Computed values

compound, symmetry, theory, remark, result
monoclinic Al1 Au3 Bi1 Sb1, "P21/m, monoclinic", GGA-PBEsol, -, lattice parameter a 7.079 angstrom; lattice parameter b 4.146 angstrom; c-axis lattice parameter 8.937 angstrom; ρ 12.19 g/cm³; mean NN distance 2.684 angstrom; interaxial angle β in the conventional cell 99.92 deg
trigonal C1 Pb4 Si7, "P3m1, trigonal", r2SCAN meta-GGA, -, mean atomic volume 25 Å^3/atom
rhombohedral Cr1 Rb1 Se2, "R-3m, rhombohedral", HSE06 hybrid DFT, -, magnetization M 0.8 μ_B/atom
BaSr2Ca3O6, C2, r2SCAN meta-GGA, -, heat of formation -2.8 eV/atom
trigonal Ca2 Ir1 O6 Pt1, "P-3m1, trigonal", r2SCAN meta-GGA, -, density of electronic states g(E) within roughly 0.2 eV on either side of the Fermi level 0.624 states/eV per atom
cubic Ca1 O6 Pb2 Zr1, "F-43m, cubic", HSE06+BSE, -, reflectivity at 589 nm 16.92 %; n(589 nm) 2.397
Rh3Ni2Cu, P3m1, TM, doubtful: it includes the strain energy of another functional's geometry, heat of formation 0.1 eV/atom
trigonal Al6 As5 Sb1, "P3m1, trigonal", r2SCAN meta-GGA, -, mean atomic volume 24 Å^3/atom